[PET-OMat-S (machine-learned potential)] Y2MnAsO8 (space group I-4m2), (100) surface, 3.5 Å film: surface energy = 0.59 J/m2
[DFT-PBEsol] Ba2Ca2SbBiS(100) surface (space group I4mm, tetragonal), 10.4 Å film: surface energy = 0.55 J/m2
[DFT-r2SCAN] La2Ni3Si2(110) surface (space group C2/m, monoclinic), 10.4 Å film: surface energy = 1.32 J/m2
[PET-OMAD-S (machine-learned potential)] TaRh2(100) surface (space group Cmmm, orthorhombic), 7.8 Å film: surface energy = 2.72 J/m2